Q: What does rev-vdW-DF2 give for the band of the Si-H stretch of SiH bonded to three Si (one mode per cell) at the reacting site after the step Si-H* + MoO2Cl2 → Si-MoO2Cl* + HCl on dimerized Si(100) slab (2×1 reconstruction, one terminal H per dimer atom) (lateral cell size 1.2 nm²) (remark: not checked against measurements; the product may have lower forms)?
A: The integrated IR absorption intensity per cell, polarised along the surface normal is 6.8 km/mol.

Task: estimate the GGA-PBEsol result for the band of the symmetric C-H stretch of CH3 bonded to C (3 modes per cell) at the reacting site after the step N-H* + Hf(NEtMe)4 → N-Hf(NEtMe)3* + HNEtMe on α-cristobalite SiO2(101) with a surface NH2 density of 4.9 nm⁻² (lateral cell size 1.6 nm²) (remark: not checked against measurements; one of several forms of this termination; the product may have lower forms; rough, from few k-points).
Answer: integrated IR absorption intensity per cell, summed over both in-plane polarisations 100 km/mol

Q: What does GGA-PBEsol give for the band of the antisymmetric N-C stretch of CH3 bonded to N (mixed with the skeletal bend at Hf bonded to five N; rock of CH3 bonded to N; 2 modes per cell) at the reacting site after the step N-H* + Hf(NMe2)4 → N-Hf(NMe2)3* + HNMe2 on β-Si3N4(0001) with NH2 and NH coverages of 6.0 and 6.0 nm⁻² (lateral cell size 1.5 nm²) (remark: not checked against measurements; the product may have lower forms; rough, from few k-points)?
A: The integrated IR absorption intensity per cell, summed over both in-plane polarisations is 77 km/mol.

Task: estimate the rev-vdW-DF2 result for the band of the rock of CH3 bonded to N (the lower in wavenumber of 2 such; 3 modes per cell) at the reacting site after the step O-H* + Hf(NEtMe)4 → O-Hf(NEtMe)3* + HNEtMe on Ge(100)-(2×1) with 0.5 ML OH and 0.5 ML H (one of each on every dimer, OH all on one side of the row) (lateral cell size 1.3 nm²) (remark: not checked against measurements; the product may have lower forms).
Answer: integrated IR absorption intensity per cell, polarised along the surface normal 0.8 km/mol

Q: What does GGA-PBEsol give for the band of the wag of NH2 bonded to Al (mixed with the torsion of NH2 bonded to Al; motion of the slab's own bonds; the 3rd highest in wavenumber of 3 such; 6 modes per cell) on AlN(0001) with NH2 and NH3 coadsorbed in a 3:1 ratio and occupying all top-layer Al sites (lateral cell size 1.0 nm²) (remark: not checked against measurements; the slab has an unscreened polarization field; rough, from few k-points)?
A: The integrated IR absorption intensity per cell, summed over both in-plane polarisations is 350 km/mol.

Q: What does rev-vdW-DF2 give for the band of the O-H stretch of hydrogen-bonded OH bonded to two Al (the higher in wavenumber of 2 such; one mode per cell) at the reacting site after the step O-H* + Hf(MeCp)2Me(OMe) → O-Hf(MeCp)2(OMe)* + CH4 on hydroxyl-terminated α-Al2O3(0001) (15.3 μ-OH/nm²) (lateral cell size 1.4 nm²) (remark: not checked against measurements; the product may have lower forms)?
A: The integrated IR absorption intensity per cell, polarised along the surface normal is 150 km/mol.